DFT results

Crystal & Theory & Remark & Dissociation energy at 0 K [eV] \\
\hline
WSF3 + F⁺ dissociation channel of isolated WSF4⁺ & ωB97M-V//ωB97X-D3(BJ) & not checked against measurements & 11.71 \\